Simulation summary

* hexagonal CaAg3Al2 in P6/mmm: r2SCAN L* (CIELAB colour) 81, CIELAB a* -5, yellowness (b*) 5, C* 7
* rhombohedral Rb4HgBi2 in R-3m: r2SCAN + SOC r2SCAN Eg w/ SOC 0.37 eV
* tetragonal MoNi9Si2 in P4/mmm: r2SCAN Mo-site Vzz 6.22 ×10²¹ V/m², η of the EFG at Mo 0.00, magnitude of the Mo quadrupole coupling constant 3.31 MHz, highest-frequency Mo NQR line 0.992 MHz, Si-site Vzz 0.18 ×10²¹ V/m², η of the EFG at Si 0.00
* trigonal KFeTeO6 in P312: HSE06 theoretical band gap 2.69 eV
* orthorhombic Ba2GaTe in Cmcm: r2SCAN+rVV10 mean Bader basin volume V_Bader of Ba 32.0 Å³, mean Bader basin volume V_Bader of Ga 42.9 Å³, mean Bader basin volume V_Bader of Te 54.2 Å³
* rock-salt neptunium monophosphide: r2SCAN mean Bader charge on neptunium atoms 1.63 e, mean Bader charge on phosphorus atoms -1.63 e
* Ba3Fe2SnO9 in P-3m1: r2SCAN+U plasma frequency 1.64 eV, Fermi velocity vF (rms) 2.65 ×10⁵ m/s, ρ0λ product 60.0 ×10⁻¹⁶ Ω m², lowest free-carrier plasma energy 1.63 eV, largest intraband plasma frequency 1.66 eV, figure of merit ρλ along the optimal transport axis 58.2 ×10⁻¹⁶ Ω m²
* rhombohedral Ba8PN3Br4 in R-3m: r2SCAN+rVV10 P-site Vzz 1.99 ×10²¹ V/m², η of the EFG at P 0.00, N-site Vzz 0.78 ×10²¹ V/m², η of the EFG at N 0.55, magnitude of the N quadrupole coupling constant 0.386 MHz, highest-frequency N NQR line 0.342 MHz